## In₅AlAg₆O₁₂ (space group #162)
PBEsol results
density ρ: 7.131 g cm⁻³
average nearest-neighbor distance ⟨dNN⟩: 2.056 Å
lattice parameter a: 5.569 Å
length of lattice vector c: 12.49 Å
mean separation ⟨d⟩ between indium and its 6 closest neighbors: 2.177 Å
mean separation ⟨d⟩ between aluminum and its 6 closest neighbors: 1.958 Å

## In₆Au₆Zr₃Hf (space group #121)
PBE results
density ρ: 11.78 g cm⁻³
average nearest-neighbor distance ⟨dNN⟩: 3.036 Å
lattice parameter a: 6.093 Å
length of lattice vector c: 17.65 Å
mean separation ⟨d⟩ between zirconium and its 12 closest neighbors: 3.066 Å
mean separation ⟨d⟩ between hafnium and its 12 closest neighbors: 3.087 Å

## Ga₂Al₄As₃I₃ (space group #8)
rVV10 results
density ρ: 4.021 g cm⁻³
average nearest-neighbor distance ⟨dNN⟩: 2.559 Å
lattice parameter a: 16.23 Å
lattice parameter b: 4.058 Å
length of lattice vector c: 11.17 Å
β (conventional cell): 106.8 deg

## In₅AlP₅As (space group #1)
PBE results
density ρ: 4.446 g cm⁻³
average nearest-neighbor distance ⟨dNN⟩: 2.503 Å
lattice parameter a: 7.227 Å
lattice parameter b: 7.227 Å
length of lattice vector c: 8.018 Å
mean separation ⟨d⟩ between indium and its 4 closest neighbors: 2.590 Å

## NbTaY₂O₈ (space group #5)
PBE results
density ρ: 6.391 g cm⁻³
average nearest-neighbor distance ⟨dNN⟩: 1.968 Å
lattice parameter a: 7.069 Å
lattice parameter b: 11.08 Å
length of lattice vector c: 5.106 Å
β (conventional cell): 131.1 deg

## La3Pt3InGa2 (space group Amm2)
r2SCAN results
density ρ: 10.30 g cm⁻³
average nearest-neighbor distance ⟨dNN⟩: 2.844 Å
lattice parameter a: 4.139 Å
lattice parameter b: 12.86 Å
length of lattice vector c: 7.609 Å
mean separation ⟨d⟩ between indium and its 12 closest neighbors: 3.191 Å

## Mg2ZnCd3O6 (space group Cm)
PBE results
density ρ: 5.232 g cm⁻³
average nearest-neighbor distance ⟨dNN⟩: 2.050 Å
lattice parameter a: 12.79 Å
lattice parameter b: 3.443 Å
length of lattice vector c: 8.136 Å
β (conventional cell): 104.2 deg

## TaGaLiS₄ (space group #74)
PBEsol results
density ρ: 4.781 g cm⁻³
average nearest-neighbor distance ⟨dNN⟩: 2.397 Å
lattice parameter a: 6.924 Å
lattice parameter b: 7.244 Å
length of lattice vector c: 10.69 Å
mean separation ⟨d⟩ between tantalum and its 6 closest neighbors: 2.459 Å